Simulation summary

## amorphous InGaZnO4 of low density (5.24 g/cm³), In atom (bonded to 5 O at 2.05 to 2.33 Å), defect-free, quenched sample 1
r²SCAN results
remark: such values missed their lab check, which had only other elements; a learned potential made the glass
C_Q (e²qQ/h) of ¹¹⁵In: 277 MHz
η$_Q$: 0.86